Computed values

[MACE-MPA-0 (machine-learned potential)] HfZrTiN3 (P3m1) (remark: without LO-TO splitting): top zone-centre optical mode = 509 cm-1